ScPtSi (space group Pnma) by r2SCAN => average volume per atom 16.6 A^3/atom